| Compound | Case | Method | Remark | Wave number (harmonic) [1/cm] |
|---|---|---|---|---|
| α-cristobalite SiO2(101) surface with 4.9 single silanol groups per nm² | band of the bend of OH bonded to Si (the higher in wavenumber of 2 such; one mode per cell) at the reacting site after the step O-HfBr3* + NH3 → O-HfBr2(NH2)* + HBr (earlier: HfBr4 binds at O-H and loses Br as HBr), supercell cross-section 1.6 nm² | HSE06-D3(BJ) | such values missed their lab check in r2SCAN+rVV10; the product may have lower forms | 1137 |